DFT results

Within ωB97X-D3(BJ), gaseous TeMePh (name: methyl(phenyl)tellurium) is found to have a Hirshfeld charge on the Te atom of 0.09 e, a Hirshfeld charge on the methyl ligand of -0.01 e and a Hirshfeld charge on the phenyl ligand of -0.07 e.